First-principles data

Crystal & Symmetry & Case & Functional & Remark & log₁₀ c_v for 50% S trapping at 100 °C (c_v in vacancies per host atom) & log₁₀ c_v for 50% S trapping at 400 °C (c_v in vacancies per host atom) & log₁₀ c_v for 50% S trapping at 800 °C (c_v in vacancies per host atom) \\
\hline
NTi & Fm-3m & bound S–vacancy pair, with the vacancy on the Ti site, & r²SCAN & not checked against measurements; the small cell strains the interstitial, raising its energy & -29.3 & -16.6 & -10.7 \\